Simulation summary

When C4H6I2N2Zn [Cmcm, orthorhombic] (at 4 GPa) is calculated with r2SCAN+D3(BJ), the lowest optical phonon at the zone centre (negative if imaginary) is -261.1 cm⁻¹.